compound	space group	theory	remark	result
Sc4Te5Se	C2/m	r2SCAN+rVV10	-	one-dimensional rms displacement of Sc atoms at 298 K 0.102 Å; one-dimensional rms displacement of Te atoms at 298 K 0.102 Å; one-dimensional rms displacement of Se atoms at 298 K 0.090 Å
SrSi$_{7}$P$_{10}$	P1, No. 1	r2SCAN+SOC	The undoped crystal's own electrons and holes change the coefficient by 10 μV/K or more up to 10¹⁹ per cm³ at 900 K, and the second set's often at heavier doping and lower temperature too. Those values hang on the gap, and on giving electrons and holes the same relaxation time. r2SCAN usually makes a gap too narrow. HSE06 gives these bands a gap of 1.36 eV	Seebeck coefficient along the most conductive principal axis at 600 K without doping -553 uV/K; Seebeck coefficient along the most conductive principal axis at 900 K without doping -441 uV/K; thermopower S at 600 K (undoped, direction of second-highest electrical conductivity) -743 uV/K; thermopower S at 900 K (undoped, direction of second-highest electrical conductivity) -552 uV/K; Seebeck coefficient S of the undoped material at 600 K along the principal axis of lowest conductivity -387 uV/K; Seebeck coefficient S of the undoped material at 900 K along the principal axis of lowest conductivity -391 uV/K